{"formula": "Ag5 Se1 Te2(110) surface", "sg": "C2/c", "case": "8.7 Å thick layer", "xc": "DFT (PBEsol)", "surface energy per unit area [J/m^2]": 0.17}
{"formula": "rhodium zinc boride Rh2ZnB", "sg": "Cmcm", "case": "(110) surface, 8.4 Å thick layer", "xc": "DFT (r2SCAN)", "surface energy per unit area [J/m^2]": 2.17}
{"formula": "strontium tantalum oxide SrTa2O6", "sg": "P-31m", "case": "(11-20) surface, 10.6 Å thick layer", "xc": "HISS", "remark": "doubtful: it includes the strain energy of another functional's geometry", "surface energy per unit area [J/m^2]": 1.03}
{"formula": "indium manganese vanadium fluoride InMnVF6", "sg": "P312", "case": "(11-20) surface, 8.2 Å thick layer", "xc": "DFT (r2SCAN)", "surface energy per unit area [J/m^2]": 0.35}
{"formula": "InGa2Sn", "sg": "P4/nmm", "case": "(100) surface, 9.8 Å film", "xc": "hybrid DFT (HSE06)", "remark": "doubtful: it includes the strain energy of another functional's geometry", "surface energy per unit area [J/m^2]": 0.36}
{"formula": "Sr-Mg-Au compound SrMgAu5", "sg": "I-4m2", "case": "(100) surface, 10.7 Å thick layer", "xc": "HSE12", "remark": "doubtful: it includes the strain energy of another functional's geometry", "surface energy per unit area [J/m^2]": 0.92}
{"formula": "Mn-Pt-Ni compound MnPt2Ni9", "sg": "P-3m1", "case": "(0001) surface, 12.4 Å thick layer", "xc": "DFT (r2SCAN)", "remark": "doubtful: it includes the strain energy of another functional's geometry", "surface energy per unit area [J/m^2]": 1.71}
{"formula": "niobium palladium silicide NbPdSi", "sg": "P-62m", "case": "(10-10) surface, 14.8 Å thick layer", "xc": "DFT (LDA)", "remark": "doubtful: it includes the strain energy of another functional's geometry", "surface energy per unit area [J/m^2]": 2.43}
{"formula": "Mg-Y-Au-Cu compound Mg3Y3AuCu2", "sg": "P-62m", "case": "(10-10) surface, 19.2 Å thick layer", "xc": "r2SCAN+SOC", "remark": "doubtful: it includes the strain energy of another functional's geometry", "surface energy per unit area [J/m^2]": 1.26}
{"formula": "Ru-Co-Al compound Ru3CoAl4", "sg": "I4/mmm", "case": "(100) surface, 8.3 Å thick layer", "xc": "SevenNet-l3i5 (machine-learned potential)", "surface energy per unit area [J/m^2]": 2.22}
{"formula": "WMoGe4", "sg": "P4/mmm", "case": "(110) surface, 7.0 Å film", "xc": "r2SCAN+SOC", "remark": "doubtful: it includes the strain energy of another functional's geometry", "surface energy per unit area [J/m^2]": 1.78}
{"formula": "W-Pt compound WPt5", "sg": "Cmmm", "case": "(010) surface, 11.7 Å thick layer", "xc": "HSE12s", "remark": "doubtful: it includes the strain energy of another functional's geometry", "surface energy per unit area [J/m^2]": 1.73}